DFT results

YAcUO6 in P-31c by r2SCAN → principal component of the electric field gradient at the oxygen site 1.20 ×10²¹ V/m², oxygen electric field gradient (EFG) asymmetry parameter 0.35, unsigned quadrupole coupling constant (QCC) of O 0.744 MHz, frequency of the uppermost O NQR line 0.218 MHz
Mg2PdBi2 intermetallic in Ibam by r2SCAN → ρλ product along the least favorable axis 20.7 ×10⁻¹⁶ Ω m²